Calculated properties

Formula; System; Method; Remark; Result
amorphous HfO2 with 6.7 F atoms/nm²; "surface Hf atom (bonded to 3 O and 4 F, and to N of the adsorbate; 2.7 Å below the adsorbate-free surface's top heavy atom) beside intact adsorbed aniline, coverage 0.84 per nm²"; r²SCAN ΔSCF on r²SCAN+rVV10 geometries; "its lab check passed, but had no case like this; one small patch, and a learned potential made the glass; the surface is metastable, as it has a lower form; less sure for a transition metal in a compound"; "Hf 4f7/2 binding energy shift relative to the substrate peak 0.77 eV; initial-state component of the Hf 4f7/2 binding energy shift with respect to the substrate line 0.61 eV; final-state contribution to the Hf 4f7/2 core-level shift relative to the substrate peak 0.16 eV"
α-cristobalite SiO2(101) surface with 4.9 single silanol groups per nm²; "Hf atom (in C6H20GeHfN3O3; bonded to 3 N and O, and to O of the surface) of the adsorbed product of the step Ge-O-H* + Hf(NMe2)4 → Ge-O-Hf(NMe2)3* + HNMe2 (earlier: GeCl4 binds at O-H and loses Cl as HCl, then H2O replaces the grafted group's Cl with OH, releasing HCl (three times)), coverage 0.61 per nm²"; HSE06 ΔSCF on r²SCAN+rVV10 geometries; "not checked against measurements; the product may have lower forms; less sure for a transition metal in a compound"; Hf 4f7/2 chemical shift ΔE_B relative to Hf with 4 N nearest neighbours in Hf(NMe2)4 vapour 0.64 eV
silicon (100) surface (2×1) whose dimers each carry one hydrogen atom and one NH2 group, with all the groups on the same side of the row; Hf atom (bonded to 4 Cl, and to 2 N of the surface) of intact adsorbed HfCl4, coverage 0.85 per nm²; HSE06 ΔSCF on r²SCAN+rVV10 geometries; "not checked against measurements; less sure, as electrons probably drifted into a level that the hole pulls down; less sure for a transition metal in a compound"; ΔBE(Hf 4f7/2) vs. gas-phase HfCl4 (reference Hf bonded to 4 Cl) -3.06 eV
adsorbate-free wurtzite-type ZnO(10-10); "Hf atom (in C6H18HfN3; bonded to 3 N, and to 2 O of the surface) of the adsorbed product of the step Hf(NMe2)4 → Hf(NMe2)3* + NMe2*, coverage 0.75 per nm²"; r²SCAN ΔSCF on r²SCAN+rVV10 geometries; "not checked against measurements; the product may have lower forms; less sure for a transition metal in a compound"; "Hf 4f7/2 chemical shift ΔE_B relative to Hf with 4 N nearest neighbours in Hf(NMe2)4 vapour 1.02 eV; initial-state part of the Hf 4f7/2 shift (relative to Hf bonded to 4 N in gaseous Hf(NMe2)4) 2.07 eV; final-state (screening) part of the Hf 4f7/2 shift (relative to Hf bonded to 4 N in gaseous Hf(NMe2)4) -1.05 eV"
bare (0001) surface of α-Al2O3; "Hf atom (in Cl2Hf; bonded to 2 Cl, and to 4 O of the surface) of the adsorbed product of the step HfCl3* → HfCl2* + Cl* (earlier: HfCl4 dissociates at its bond to Cl), coverage 0.73 per nm²"; r²SCAN ΔSCF on r²SCAN+rVV10 geometries; "not checked against measurements; the product may have lower forms; less sure for a transition metal in a compound"; "ΔBE(Hf 4f7/2) vs. gas-phase HfCl4 (reference Hf bonded to 4 Cl) -1.71 eV; Hf 4f7/2 XPS shift due to initial-state effects, relative to Hf with 4 bonded Cl neighbors in HfCl4 vapor -0.87 eV; screening contribution to the Hf 4f7/2 binding energy shift with respect to Hf bound to 4 Cl atoms in gaseous HfCl4 -0.84 eV"
β-Si3N4(0001) with 6.0 NH2 and 6.0 NH per nm²; "Hf atom (in C6H16HfN2; bonded to 2 N, and to 3 N of the surface) of the adsorbed product of the step N-H* + N-Hf(NEtMe)3* → (N)2Hf(NEtMe)2* + HNEtMe (earlier: Hf(NEtMe)4 binds at N-H and loses NEtMe as HNEtMe), coverage 0.67 per nm²"; HSE06 ΔSCF on r²SCAN+rVV10 geometries; "not checked against measurements; the product may have lower forms; less sure for a transition metal in a compound"; Hf 4f7/2 XPS chemical shift vs. Hf bonded to 4 N in TEMAHf vapor -0.93 eV